Computed values

PtAu in R-3m by r2SCAN meta-GGA → bare intraband plasma frequency ħω_p 6.39 eV, smallest principal Drude plasma energy ħω_p 5.64 eV, −ε_1/ε_2 at 633 nm 0.87, solar absorptivity of the opaque material 27 %, daylight transmission at 10 nm thickness 25 %, width of the hyperbolic region 0.00 eV